DFT results

Formula; Symmetry; System; Functional; Result; observed
tetragonal BaGa2Se4; P4/nbm; -; DFT (PBE); formation energy from the elements -1.10 eV per atom; -
tetragonal CdIn2O4 (cadmium indium oxide); P4_122; spin-unpolarized; r2SCAN meta-GGA; formation energy from the elements -1.63 eV per atom; -
tetragonal HfGeS; I4/mmm; -; r2SCAN meta-GGA; formation energy from the elements -1.10 eV per atom; -
LaS2; Pnma; -; r2SCAN meta-GGA; net magnetic moment μ 0.00 μ_B/atom; -
rhombohedral BaSrFe2O6; R-3m; -; PBE+U; net magnetic moment μ 0.50 μ_B/atom; -
cubic Pa3Sb4; I-43d; -; DFT (PBEsol); net magnetic moment μ 0.00 μ_B/atom; -
Na(HF)2F·H2O; P-1; -; r²SCAN+rVV10; formation energy from the elements -1.81 eV per atom; -
monoclinic Sr2CoO4; C2/m; -; r²SCAN+U; formation energy from the elements -2.26 eV per atom; -
TlCa2IrO6; C2/m; -; r2SCAN meta-GGA; mean atomic volume 12.6 Å³/atom; -
monoclinic MoO3·H2O; Cm; -; r²SCAN+D4; "density ρ 3.53 g/cm^3; energy above the convex hull of competing phases 23 meV atom⁻¹"; H2MoO4 (phase not stated): density 3.112 g/cm³
tetragonal Ti4Mn4H; P4/mmm; -; r2SCAN meta-GGA; mean atomic volume 13.0 Å³/atom; -
TiRu7B; Pmma; no spin; r2SCAN meta-GGA; mean atomic volume 13.0 Å³/atom; -
orthorhombic RbKPdO2; Imm2; -; r²SCAN+rVV10; mean atomic volume 16.7 Å³/atom; -
tetragonal Cu3TaSe2S2; P-4m2; -; DFT (PBE); net magnetic moment μ 0.00 μ_B/atom; -
cubic Cs2TlAlF6; Fm-3m; -; HSE06 hybrid DFT; mean atomic volume 19.1 Å³/atom; -
triclinic Cs2AgP7; P1; -; r2SCAN meta-GGA; "density ρ 2.61 g/cm^3; energy above the convex hull of competing phases 61 meV atom⁻¹; cohesion energy 3.13 eV per atom"; -